LAK ΔSCF on r2SCAN geometries run on a-InGaZnO4 (low density, 4.75 g/cc), Zn atom (neighbours O at 1.93, 1.97, 2.03 and 2.05 Å; nearest metal Zn at 2.99 Å), pristine, quenched model 1 (remark: not checked against measurements; a learned potential made the glass) finished: core-level Zn 2p binding-energy shift (relative to its element's mean in the defect-free film) = -0.51 eV
HISS run on an O vacancy with added 2 F near the interface of Al2O3 on Al0.25Ga0.75N(0001), 1.1 Å into the amorphous Al2O3 from interface 2, the N face, (000-1), of Al0.25Ga0.75N against Al2O3 (remark: one site in one model; a nearby site is lower; a lower state of another sort isn't counted; a lower structure may be missing; not checked against measurements) finished: binding energy (positive if bound) relative to 2 free F atoms (Fermi level at the VBM of Al0.25Ga0.75N) = 6.56 eV
scalar-relativistic ωB97M-V run on an isolated pair of neutral Ti and I atoms, lowest electronic state found, relative to the separate atoms (remark: not checked against measurements) finished: interaction energy (1.2 Å apart) = 81.37 eV, interaction energy (1.3 Å apart) = 55.55 eV, interaction energy (1.4 Å apart) = 37.70 eV, interaction energy (1.5 Å apart) = 25.26 eV, interaction energy (1.6 Å apart) = 16.22 eV, interaction energy (1.8 Å apart) = 5.606 eV
rev-vdW-DF2 run on HI on Al-terminated Al3Ti(110) (remark: this method missed its lab check; some starts fell apart, so it may be short-lived) finished: adsorption energy (negative if bound) = -0.30 eV
r2SCAN ΔSCF run on wurtzite GaN [P63mc], Si on Ga's site next to interstitial H, charge 0, atom: N with 1 Si at 1.93 Å and 3 Ga at 2.00 Å, 1.9 Å from the defect (remark: such values missed their lab check) finished: core-level N 1s binding-energy shift (relative to the perfect crystal) = 0.19 eV, initial-state part of the N 1s shift (relative to the perfect crystal) = 0.24 eV, final-state (screening) part of the N 1s shift (relative to the perfect crystal) = -0.05 eV
rev-vdW-DF2//r2SCAN+rVV10 run on amorphous SiO2 with 4.1 Si-CH3 groups/nm², reaction Mo(CO)6 → MoC6O6(CH3)* (in which the surface's Si-C bond parts, with what it took from the surface in brackets), surface cell area 1.45 nm² (remark: r2SCAN+rVV10 missed its lab check on barriers; may include the release of crowding strain; one patch of a glass that a learned potential made; the slab may have a lower form) finished: activation barrier (from the adsorbed state) = 3.37 eV, transition-state energy (relative to the separated reactants) = 2.91 eV
ωB97M-V/SMD//B3LYP-D4 with no outer waters run on [Pb(C6H5O7)(H2O)2]⁻ dissolved in water, roughly square pyramidal, singlet, ligand bound by 1 alcohol OH and 2 carboxyl O, protonated at coordinated alcohol O; ligand, in any protonation state: citrate finished: lowest Wiberg bond order from Pb to the ligand's carboxyl O = 0.29, highest Wiberg bond order from Pb to the ligand's carboxyl O = 0.34, Wiberg bond order from Pb to the ligand's alcohol OH = 0.24, lowest Wiberg bond order from Pb to water = 0.16, highest Wiberg bond order from Pb to water = 0.18
r2SCAN+rVV10 run on N substitutional at the S site of freestanding single-layer 2H-WS2 (remark: such values missed their lab check) finished: transition level above valence band (+1/0) = -0.15 eV, transition level below conduction band (+1/0) = 2.12 eV, transition level relative to the vacuum level (+1/0) = -6.10 eV, transition level above valence band (0/-1) = 0.89 eV, transition level below conduction band (0/-1) = 1.08 eV, transition level relative to the vacuum level (0/-1) = -5.06 eV
HSE06 ΔSCF on r2SCAN+rVV10 geometries run on hydroxylated (001) surface of anatase TiO2 with 4.7 terminal OH groups per nm², C atom (bonded to H, O and 2 C) of intact adsorbed iPrOH, surface concentration Γ = 0.78 nm⁻² (remark: the real surface's full reconstruction is left out) finished: core-level C 1s binding energy (from the vacuum level of the adsorbate-free surface, calibrated to one measured line) = 292.23 eV
LDA on r2SCAN+rVV10 geometries run on a free-standing (211) film of 2 cation layers cut from antipolar orthorhombic (Pbca) Hf0.5Zr0.5O2, indexed on a 10.0 × 5.2 × 5.1 Å cell, Hf and Zr in alternate planes, bare (remark: not checked against measurements) finished: energy of the crystal that it was cut from relative to the bulk monoclinic (P21/c) phase = 26.8 meV per cation
RPBE on rescaled rev-vdW-DF2 geometries run on NiSi(111) slab with one Pt atom substituted at the Ni site 4.0 Å below its Ni/Si-terminated surface, shortest axis b, longest axis c (remark: the same calculation in rev-vdW-DF2 missed its lab check on pure metals) finished: substitution energy (Pt taken from solid Pt, Ni returned to ferromagnetic solid Ni) = -0.26 eV
B2GP-PLYP-D3(BJ)//ωB97X-D3(BJ) run on gas-phase EI fragmentation pathway SeH(NH2) + e⁻ → Se(NH2) + H⁺ + 2e⁻ (remark: not checked against measurements) finished: thermochemical threshold energy at 0 K = 16.27 eV
r2SCAN with HSE06 band edges run on CuAu-ordered GaAlAs2, point defect Na_Ga, alloy with an ordered atomic arrangement (remark: may be too deep; only probably shallow) finished: transition level above valence band (0/-1) = 0.13 eV, transition level below conduction band (0/-1) = 1.71 eV
r2SCAN with half a core hole run on amorphous In-Ga-O with In:Ga = 3:1, O atom (neighbours In at 2.06 Å (which has 5 O), In at 2.16 Å (6 O), In at 2.19 Å (6 O), In at 2.32 Å (6 O)), quenched structure 2, no defects, broadening of 1 eV, energy axis shifted so the ZnO peak matches experiment (remark: not checked against measurements; a learned potential made the glass) finished: peak cross-section of the O K-edge absorption (1st of 3 peaks) = 1.21 Mb, peak cross-section of the O K-edge absorption (2nd of 3 peaks) = 0.86 Mb, peak cross-section of the O K-edge absorption (3rd of 3 peaks) = 0.77 Mb
harmonic transition-state theory on rev-vdW-DF2 run on CCHC(C)CHC* → CCHCCHC* + C* on Ru(10-11) (remark: this method missed its lab check on barriers) finished: log10 of the forward rate constant in s⁻¹ (200 °C) = -3.4, log10 of the forward rate constant in s⁻¹ (300 °C) = -0.4, log10 of the forward rate constant in s⁻¹ (400 °C) = 1.7, log10 of the backward rate constant in s⁻¹ (300 °C, per site at unit coverages) = -2.5
r2SCAN+rVV10 run on a free-standing (-101) film of 8 cation layers cut from monoclinic (P21/c) ZrO2, with 1 × (3 O replaced by 2 N) on each face per 35 Å² cell (remark: not checked against measurements) finished: surface stress along the cell's 5.23 Å edge (positive if tensile) = -0.20 N/m, surface stress perpendicular to the cell's 5.23 Å edge (positive if tensile) = 0.13 N/m, magnitude of the shear surface stress along the cell's 5.23 Å edge = 0.00 N/m
PBEsol ΔSCF on r2SCAN geometries run on amorphous SiO2 film with Ru(0001) top and bottom electrodes and 1.1 × 10¹⁴ cm⁻² of extra oxygen, O atom (bonded to 2 Si at 1.61 to 1.62 Å with an angle of 146°; 2.5 Å from the defect's centre; 3.5 Å into the amorphous SiO2 from the electrode's outer plane) at F on O's site (2.4 Å into the amorphous SiO2 from the electrode's outer plane) in a stack (remark: atoms' shifts narrowly missed their lab check; one small model of the interface; the shift's zero is unsure by a few tenths of an eV) finished: core-level O 1s binding-energy shift (relative to the mean line 3 to 5.5 Å from the metal in the amorphous SiO2 without the defect) = 0.51 eV, initial-state part of the O 1s shift (relative to the mean line 3 to 5.5 Å from the metal in the amorphous SiO2 without the defect) = 0.35 eV, final-state (screening) part of the O 1s shift (relative to the mean line 3 to 5.5 Å from the metal in the amorphous SiO2 without the defect) = 0.16 eV
RPBE//rev-vdW-DF2 run on *PH2 → *PH + *H over Co(0001) (remark: the saddle is mainly another motion than the bond's breaking) finished: activation barrier from the adsorbed reactant = 0.08 eV
transition-state theory on ωB97M-V//r2SCAN+rVV10 run on a-Al2O3 (7.2 OH/nm²), reaction C3H9OSi* + H2O → C3H10OSi + OH* at a full inhibitor layer of (dimethylamino)trimethylsilane (bound by SiMe3(NMe2) + H* → SiC3H9* + C2H7N; 2.7 per nm²), cell footprint 1.11 nm², gas pressure set to 10 Pa (remark: r2SCAN+rVV10 missed its lab check on layers' densities and losses; a higher saddle may lie on the way; one patch of a glass that a learned potential made; other bonds change too; the slab has a lower form) finished: log10 of the net rate per site in s⁻¹, ignoring competing reactions (150 °C) = -5.7, log10 of the net rate per site in s⁻¹, ignoring competing reactions (250 °C) = -4.6, log10 of the net rate per site in s⁻¹, ignoring competing reactions (350 °C) = -3.7, log10 of the net rate per site in s⁻¹, ignoring competing reactions (450 °C) = -3.1
harmonic transition-state theory on RPBE//rev-vdW-DF2 run on Al(CH3)2Cl2* + TaCl4* -> Ta(CH3)Cl4* + Al(CH3)Cl2* on Al-terminated Al3Ta (110) (remark: the program warned about an electronic state; the saddle is only one stage's, and another may be higher; DFT didn't follow the whole path; further bonds break past the saddle) finished: log10 of the forward rate constant in s⁻¹ (200 °C, per site at unit coverages) = -15.8, log10 of the forward rate constant in s⁻¹ (300 °C, per site at unit coverages) = -11.1, log10 of the forward rate constant in s⁻¹ (400 °C, per site at unit coverages) = -7.8
harmonic transition-state theory on RPBE//rev-vdW-DF2 run on SiCl2CH3* → CH3* + SiCl2* on Mo(110) (remark: the barrier may be far too high, as the path may not begin at the reactant's lowest pose; further bonds break past the saddle) finished: log10 of the forward rate constant in s⁻¹ (200 °C) = -16.0, log10 of the forward rate constant in s⁻¹ (300 °C) = -11.0, log10 of the forward rate constant in s⁻¹ (400 °C) = -7.5, log10 of the backward rate constant in s⁻¹ (300 °C, per site at unit coverages) = -8.7
transition-state theory on ωB97M-V//r2SCAN+rVV10 run on amorphous MoO3 with 4.1 OH per nm² (a model of molybdenum's native oxide), reaction O-H* + MoO2Cl2 → O-MoOCl2(OH)*, 1.46 nm² cell, gas at 10 Pa (remark: r2SCAN+rVV10 missed its lab check on sticking probabilities; an approximate top, which may be no true saddle; one patch of a glass that a learned potential made; with estimated vibrations) finished: log10 of the rate constant of the reaction from the adsorbed state in s⁻¹ (250 °C) = 6.3
CCSD(T)//ωB97X-D3(BJ) run on reaction CoCl2Br(g) + e⁻ → CoClBr⁻(g) + Cl(g) (remark: not checked against measurements; some of this molecule's thresholds have a large triples correction) finished: thermochemical threshold energy at 0 K = -0.69 eV
PBE0-D3(BJ)//ωB97X-D3(BJ) run on the gas-phase dissociative electron attachment e⁻ + Fe(acac) → Fe⁻ + acac, acac: acetylacetonato (remark: not checked against measurements; a ground state's spin is unsure) finished: thermochemical threshold energy at 0 K = 3.30 eV